Computed values

## InGaZnO4 (amorphous, quench rate = 270 K/ps), O atom (bonded to 3 In and 1 Zn; 2.96 Å from the defect) at an O vacancy holding one H (charge +1; as H on metal; the missing O was bonded to 1 In and 3 Zn; nearest metals Zn at 1.9 Å, Zn at 2.3 Å, In at 2.6 Å, Zn at 2.9 Å and Ga at 3.2 Å)
LAK on r2SCAN geometries results
remark: such values missed their lab check; a learned potential made the glass; includes a lasting rearrangement of the glass
¹⁷O quadrupolar coupling constant C_Q: -1.84 MHz